Calculated properties

Compound & Space group & Case & Theory & Result & measured \\
\hline
CaRbCO$_{3}$F & P$\bar{6}$m2 & - & DFT-r2SCAN & density 3.230 g/cm³; mean distance to the nearest neighbour 1.799 Å; lattice constant a 5.143 Å; lattice constant c 4.591 Å; mean distance from the Ca site to its 8 nearest neighbours 2.508 Å & - \\
A15 niobium-tin & - & +3% equibiaxial strain in (001) & DFT-r2SCAN & density 8.554 g/cm³; mean distance to the nearest neighbour 2.696 Å; shortest distance from Nb to its first shell of neighbours 2.586 Å; longest distance from Nb to its first shell of neighbours 3.338 Å; strain normal to the (001) plane -2.449 % & unstrained Nb3Sn (Pm-3n): density = 8.91 g/cm³ (x-ray lattice parameters) \\
CrV$_{4}$Se$_{4}$ & I4/m & - & DFT-r2SCAN & density 6.186 g/cm³; mean distance to the nearest neighbour 2.476 Å; lattice constant a 8.984 Å; lattice constant c 3.803 Å; mean distance from the Se site to its 6 nearest neighbours 2.596 Å & - \\
CdSnPb$_{2}$Te$_{4}$ & R$\bar{3}$m & - & DFT-r2SCAN & density 7.387 g/cm³; mean distance to the nearest neighbour 3.160 Å; lattice constant a 4.515 Å; lattice constant c 44.16 Å; mean distance from the Cd site to its 6 nearest neighbours 3.083 Å & - \\
Ti$_{5}$Ta$_{2}$ & C2/m & - & DFT-r2SCAN & density 8.168 g/cm³; mean distance to the nearest neighbour 2.736 Å; lattice constant a 9.735 Å; lattice constant b 4.627 Å; lattice constant c 5.446 Å; β of the conventional cell 94.91 ° & - \\
BaSeCl & C2/m & - & DFT-r2SCAN & density 4.471 g/cm³; mean distance to the nearest neighbour 2.842 Å; lattice constant a 6.827 Å; lattice constant b 6.826 Å; lattice constant c 8.214 Å; β of the conventional cell 102.3 ° & - \\
Ir$_{4}$W & I4/m & - & DFT-r2SCAN & density 21.86 g/cm³; mean distance to the nearest neighbour 2.702 Å; lattice constant a 6.110 Å; lattice constant c 3.877 Å; mean distance from the Ir site to its 12 nearest neighbours 2.738 Å & - \\
Ag$_{2}$MgGeTe$_{4}$ & C2 & - & DFT-HSE06 & density 5.333 g/cm³; mean distance to the nearest neighbour 2.680 Å & - \\
tantalum disilicide & C2/m & - & DFT-r2SCAN & density 8.052 g/cm³; mean distance to the nearest neighbour 2.584 Å; lattice constant a 9.381 Å; lattice constant b 2.799 Å; lattice constant c 8.223 Å; β of the conventional cell 115.0 ° & TaSi2 (hexagonal, P6222): density = 9.14 g/cm³ (theoretical density) \\
Zn$_{2}$AuMgGe & I4mm & - & DFT-PBEsol & density 8.085 g/cm³; mean distance to the nearest neighbour 2.588 Å; lattice constant a 3.816 Å; lattice constant c 11.98 Å; mean distance from the Mg site to its 16 nearest neighbours 3.269 Å & - \\
Sc$_{2}$BaB$_{2}$O$_{7}$ & Cmcm & - & DFT-HSE06 & density 3.658 g/cm³; mean distance to the nearest neighbour 1.671 Å; lattice constant a 12.66 Å; lattice constant b 8.487 Å; lattice constant c 6.099 Å; mean distance from the Sc site to its 4 nearest neighbours 2.008 Å & - \\
TiNb$_{4}$TaC$_{3}$ & Cm & - & DFT-r2SCAN & density 8.487 g/cm³; mean distance to the nearest neighbour 2.155 Å; lattice constant a 15.97 Å; lattice constant b 3.149 Å; lattice constant c 4.965 Å; β of the conventional cell 94.24 ° & - \\
BiLiS & P2$_{1}$/m & - & rev-vdW-DF2 & density 5.615 g/cm³; mean distance to the nearest neighbour 2.513 Å; lattice constant a 4.589 Å; lattice constant b 4.546 Å; lattice constant c 7.031 Å; β of the conventional cell 90.93 ° & - \\
cobalt aluminide & P2$_{1}$3 & - & DFT-r2SCAN & density 6.080 g/cm³; mean distance to the nearest neighbour 2.357 Å; lattice constant a 4.544 Å; mean distance from the Co site to its 7 nearest neighbours 2.436 Å & CoAl (Pm-3m): density = 6.04 g/cm³ (given as specific gravity) \\
CdHgZn3O5 & R3m & - & DFT-r2SCAN & density 7.139 g/cm³; mean distance to the nearest neighbour 2.023 Å; lattice constant a 3.325 Å; lattice constant c 42.95 Å; mean distance from the O site to its 4 nearest neighbours 2.085 Å & - \\
CdSn3O4 & P4mm & - & rev-vdW-DF2 & density 6.127 g/cm³; mean distance to the nearest neighbour 2.230 Å; lattice constant a 3.920 Å; lattice constant c 9.393 Å; mean distance from the Cd site to its 4 nearest neighbours 2.206 Å & - \\